With r²SCAN, we obtain for a Fe3AlGe(10-11) slab in R-3m, #166 (t_film = 12.6 Å) (remark: doubtful) a surface energy of 1.8 J/m2. With r²SCAN, we obtain for As_Sb in LaSn2Sb in P4/mmm, #123 (1 of 8 replaced) a N(E) within ~0.4 eV of EF of 0.555 states/eV per atom. Calculations on Fe2Rh6B in Fm-3m, #225 with r²SCAN yield a bulk modulus of 237 GPa. With HSE06, we obtain for a VNiGa(110) slab in I4mm, #107 (t_film = 7.5 Å) a theoretical Eg of 0.0 eV. With LDA, we obtain for neutral Y_Al in YZn2Al2 in I4/mmm, #139 (25-atom supercell, elemental reference states) (remark: doubtful: it includes the strain energy of another functional's geometry) a defect formation enthalpy ΔHf of 1.6 eV. Calculations on WMoRuNi in Pmm2, #25 with r²SCAN+rVV10 yield a N(E) within ~0.4 eV of EF of 0.922 states/eV per atom. With vdW-DF-cx, we obtain for a TiRhP(10-10) slab in P-62m, #189 (t_film = 10.8 Å) (remark: doubtful: it includes the strain energy of another functional's geometry) a surface energy of 2.8 J/m2. Calculations on NiAs-type titanium monosulfide with HSE06 yield a N(E) within ~0.2 eV of EF of 0.429 states/eV per atom and a ⟨vF⟩ of 3.282 10⁵ m/s. Calculations on Y_Zr (site 1 of 2) in ordered Hf0.5Zr0.375Ti0.125 in Pmn21, #31 (1 of 12 replaced) with HSE12 yield a N(E) within ~0.4 eV of EF of 0.540 states/eV per atom. With PBEsol, we obtain for a CuIn4(001) slab in P4/nbm, #125 (t_film = 11.5 Å) an electron work function of 3.9 eV. With r²SCAN+D3(BJ)+SOC, we obtain for neutral V_Sn (site 2 of 2) in beta-LiSn (24 atoms/cell) a N(E) within ~0.4 eV of EF of 0.254 states/eV per atom. With r²SCAN, we obtain for a potassium niobate(11-20) slab in R-3, #148 (t_film = 10.9 Å) a conduction band minimum below the vacuum level of 2.4 eV.